crystal  system  method  remark  result
α-cristobalite SiO2(101) with 4.9 single silanols per nm²  reaction O-Ni(dmamp)* + H2O → O-Ni(OH)* + Hdmamp (co-reactant's ligand exchange; following O-H* + Ni(dmamp)2 → O-Ni(dmamp)* + Hdmamp; the grafted Ni is bonded to one O and one OH of the surface; dmamp = 1-dimethylamino-2-methyl-2-propoxo), 1.63 nm² cell  transition-state theory on RPBE//r2SCAN+rVV10  r2SCAN+rVV10 missed its lab check on barriers; a lower path may exist; a spin crossing wasn't calculated; its electronic state is in doubt; the products lie above the transition state; the reference surface isn't in its lowest form; the reference surface relaxed to a lower form  log10 of the rate of crossing the barrier in s⁻¹ (from the gas at 1 Torr, per free site, 100 °C) 0.1; log10 of the rate of crossing the barrier in s⁻¹ (from the gas at 1 Torr, per free site, 200 °C) 0.4; log10 of the rate of crossing the barrier in s⁻¹ (from the gas at 1 Torr, per free site, 300 °C) 0.6; log10 of the rate of crossing the barrier in s⁻¹ (from the gas at 1 Torr, per free site, 400 °C) 0.8
amorphous In-Ga-Zn oxide (In:Ga:Zn = 1:1:4)  In atom (bonded to 6 O; 3.90 Å from the defect) at interstitial H (charge -1; as H on metal; nearest metals Zn at 1.6 Å, Zn at 1.7 Å, Ga at 3.0 Å, Ga at 3.1 Å and Zn at 3.6 Å)  r2SCAN  not checked against measurements; a learned potential made the glass; usually not the lowest form at this charge; without the cell's charged background, about 0.2 eV higher per unit of positive charge; with the core hole its sign may differ  initial-state In 1s binding-energy shift (relative to its element's mean in the defect-free film) 0.40 eV; initial-state In 1s binding-energy shift (relative to the same atom without the defect) 0.05 eV